| crystal | case | method | remark | zinc-67 quadrupolar coupling C_Q [MHz] |
|---|---|---|---|---|
| a-InGaZnO₄ obtained at a quenching rate of 270 K ps⁻¹ | Zn atom (bonded to 5 O; to 6 O without the defect; 3.98 Å from the defect) at interstitial H (charge -1; as H on metal; nearest metals Zn at 1.7 Å, In at 1.9 Å, Zn at 2.6 Å, Ga at 2.8 Å and Ga at 3.0 Å) | HSE06 on r2SCAN geometries | such values missed their lab check; a learned potential made the glass; usually not the lowest form at this charge | -19.4 |